polar orthorhombic (Pca21) HfO2 with Lu on 6.25% of the cation sites and compensating vacancies on 1.56% of the O sites, (111) film at -2% biaxial strain, one quasi-random Hf30Lu2O63 cell, lowest unconstrained path found for polarization reversal in 32 formula units by DFT-PBEsol (remark: not checked against measurements) → ferroelectric switching barrier 36.7 meV per formula unit
AlN (wurtzite), Mg content 8.33% and Zr content 8.33% of cation sites, (0001) film, in-plane biaxial strain 0%, a single quasi-random Al40Mg4Zr4N48 configuration, best (lowest) unconstrained path found for reversing P in 48 f.u. by DFT (LDA) (remark: not checked against measurements) → ferroelectric switching barrier 83.5 meV per formula unit
polar orthorhombic (Pca21) Hf0.5Zr0.5O2 with Sr on 3.12% of the cation sites and compensating vacancies on 1.56% of the O sites, (001) epitaxial film, biaxial strain of +3%, alloy modelled by one Zr16Hf15SrO63 SQS, spatially uniform switching where the spacer layers turn polar and the polar layers turn into spacers by HSE06 on r²SCAN+rVV10 geometries (remark: not checked against measurements; the path passes a structure below both polar states; may be too low, as this method's own top may lie elsewhere) → ferroelectric switching barrier 1.7 meV per formula unit
wurtzite ZnO with 8.33% Ca on the cation sublattice, (0001) film, in-plane biaxial strain +1%, a single quasi-random Zn44Ca4O48 configuration, best (lowest) unconstrained path found for reversing P in 48 f.u. by HSE06 on r²SCAN+rVV10 geometries (remark: not checked against measurements) → ferroelectric switching barrier 48.7 meV per formula unit
polar orthorhombic (Pca21) HfO2 with Sc on 6.25% of the cation sites and compensating vacancies on 1.56% of the O sites, (001) epitaxial film, biaxial strain of 0%, alloy modelled by one Hf30Sc2O63 SQS, spatially uniform switching where the spacer layers turn polar and the polar layers turn into spacers by DFT (LDA) (remark: not checked against measurements) → ferroelectric switching barrier 66.1 meV per formula unit, ΔE(reversed − initial), same dopant site occupancy 13.8 meV per formula unit, ferroelectric polarization Ps along c, half of the total reversal 2P_s 52.8 μC/cm²
wurtzite AlN with Ga on 8.33% of the cation sites and Y on 8.33% of the cation sites, stress-free, one quasi-random Al40Ga4Y4N48 cell, lowest unconstrained path found for polarization reversal in 48 formula units by r²SCAN+rVV10 (remark: not checked against measurements) → ferroelectric switching barrier 78.1 meV per formula unit
polar orthorhombic (Pca21) Hf0.5Zr0.5O2 with Ge on 6.25% of the cation sites and Ce on 6.25% of the cation sites, stress-free, one quasi-random Hf14Zr14Ge2Ce2O64 cell, uniform polarization reversal with oxygen crossing the cation planes, through Pbcm by HSE06 on r²SCAN+rVV10 geometries (remark: not checked against measurements) → ferroelectric switching barrier 181.5 meV per formula unit
polar orthorhombic (Pca21) ZrO2 with Nd on 6.25% of the cation sites and compensating vacancies on 1.56% of the O sites, (111) film at 0% biaxial strain, one quasi-random Zr30Nd2O63 cell, lowest unconstrained path found for polarization reversal in 32 formula units by HSE06 on r²SCAN+rVV10 geometries (remark: not checked against measurements) → ferroelectric switching barrier 24.6 meV per formula unit
polar orthorhombic (Pca21) ZrO2 with Al on 6.25% of the cation sites and compensating vacancies on 1.56% of the O sites, with the dopants filling adjacent cation planes in turn, normal to the polar phase's b axis, no applied stress, Zr30Al2O63 supercell, polarization reversed uniformly by way of the tetragonal phase by DFT-r2SCAN (remark: not checked against measurements) → ferroelectric switching barrier 9.2 meV per formula unit, ΔE(reversed − initial), same dopant site occupancy -3.0 meV per formula unit, ferroelectric polarization Ps along c, half of the total reversal 2P_s 35.3 μC/cm²
polar orthorhombic (Pca21) Hf0.5Zr0.5O2 with Zn on 3.12% of the cation sites and compensating vacancies on 1.56% of the O sites, (111) film at +2% biaxial strain, one quasi-random Zr16Hf15ZnO63 cell, uniform polarization reversal with oxygen crossing the cation planes, through Pbcm by r²SCAN+rVV10 (remark: not checked against measurements) → ferroelectric switching barrier 154.2 meV per formula unit, ΔE(reversed − initial), same dopant site occupancy -1.7 meV per formula unit, ferroelectric polarization Ps along c, half of the total reversal 2P_s 70.3 μC/cm², spontaneous polarization Ps perpendicular to the film plane 40.0 μC/cm²
GaN (wurtzite), Be content 25% and Si content 25% of cation sites, zero pressure, single Ga24Be12Si12N48 SQS realization, uniform (no nucleation or domain walls) switching through the layered hexagonal structure by DFT (LDA) (remark: not checked against measurements) → ferroelectric switching barrier 471.6 meV per formula unit, ΔE(reversed − initial), same dopant site occupancy 2.2 meV per formula unit, ferroelectric polarization Ps along c, half of the total reversal 2P_s 149.5 μC/cm²
polar orthorhombic (Pca21) ZrO2 with La on 6.25% of the cation sites and compensating vacancies on 1.56% of the O sites, (001) film at -2% biaxial strain, one quasi-random Zr30La2O63 cell, lowest unconstrained path found for polarization reversal in 32 formula units by HSE06 on r²SCAN+rVV10 geometries (remark: not checked against measurements) → ferroelectric switching barrier 36.9 meV per formula unit
polar orthorhombic (Pca21) HfO2 with Nd on 6.25% of the cation sites and compensating vacancies on 1.56% of the O sites, (111) epitaxial film, biaxial strain of -2%, alloy modelled by one Hf30Nd2O63 SQS, spatially uniform switching where the spacer layers turn polar and the polar layers turn into spacers by HSE06 on r²SCAN+rVV10 geometries (remark: not checked against measurements) → ferroelectric switching barrier 56.5 meV per formula unit
polar o-HfO2 with 12.5% of the cations replaced by Ce, (111) film, in-plane biaxial strain 0%, a single quasi-random Hf28Ce4O64 configuration, best (lowest) unconstrained path found for reversing P in 32 f.u. by r²SCAN+rVV10 (remark: not checked against measurements) → ferroelectric switching barrier 56.1 meV per formula unit
GaN (wurtzite), Li content 8.33% and Si content 16.7% of cation sites, zero pressure, single Ga36Si8Li4N48 SQS realization, uniform (no nucleation or domain walls) switching through the layered hexagonal structure by r²SCAN+rVV10 (remark: not checked against measurements) → ferroelectric switching barrier 478.1 meV per formula unit, ΔE(reversed − initial), same dopant site occupancy -1.4 meV per formula unit, ferroelectric polarization Ps along c, half of the total reversal 2P_s 139.2 μC/cm²
polar orthorhombic (Pca21) Hf0.5Zr0.5O2 with Gd on 12.5% of the cation sites and compensating vacancies on 3.12% of the O sites, Hf14Zr14Gd4O62 SQS (one configuration), (001) film strained biaxially by 0%, collective polarization reversal, anions crossing the cation planes, Pbcm-mediated by DFT (LDA) (remark: not checked against measurements) → ferroelectric switching barrier 164.8 meV per formula unit, ΔE(reversed − initial), same dopant site occupancy 24.8 meV per formula unit, ferroelectric polarization Ps along c, half of the total reversal 2P_s 71.2 μC/cm²
polar orthorhombic (Pca21) HfO2 with Si on 3.12% of the cation sites and Ce on 3.12% of the cation sites, 0 GPa, one Hf30SiCeO64 quasirandom supercell, spatially uniform +P to −P switching, cross-plane oxygen motion through Pbcm by DFT-r2SCAN (remark: not checked against measurements) → ferroelectric switching barrier 184.0 meV per formula unit, ΔE(reversed − initial), same dopant site occupancy -0.1 meV per formula unit, ferroelectric polarization Ps along c, half of the total reversal 2P_s 75.5 μC/cm²
wurtzite AlN with 33.3% Y on the cation sublattice, (0001) film, in-plane biaxial strain -2%, a single quasi-random Al32Y16N48 configuration, best (lowest) unconstrained path found for reversing P in 48 f.u. by DFT-r2SCAN (remark: not checked against measurements) → ferroelectric switching barrier 21.6 meV per formula unit
polar orthorhombic (Pca21) Hf0.5Zr0.5O2 with Lu on 6.25% of the cation sites and compensating vacancies on 1.56% of the O sites, Hf15Zr15Lu2O63 SQS (one configuration), (111) film strained biaxially by +2%, collective polarization reversal, anions crossing the cation planes, Pbcm-mediated by r²SCAN+rVV10 (remark: not checked against measurements) → ferroelectric switching barrier 163.9 meV per formula unit, ΔE(reversed − initial), same dopant site occupancy -3.3 meV per formula unit, ferroelectric polarization Ps along c, half of the total reversal 2P_s 69.6 μC/cm², spontaneous polarization Ps perpendicular to the film plane 39.6 μC/cm²
polar orthorhombic (Pca21) Hf0.5Zr0.5O2 with Sr on 6.25% of the cation sites and W on 6.25% of the cation sites, 0 GPa, one Hf14Zr14Sr2W2O64 quasirandom supercell, spatially uniform +P to −P switching, cross-plane oxygen motion through Pbcm by DFT-r2SCAN (remark: not checked against measurements) → ferroelectric switching barrier 138.4 meV per formula unit, ΔE(reversed − initial), same dopant site occupancy 2.3 meV per formula unit, ferroelectric polarization Ps along c, half of the total reversal 2P_s 70.2 μC/cm²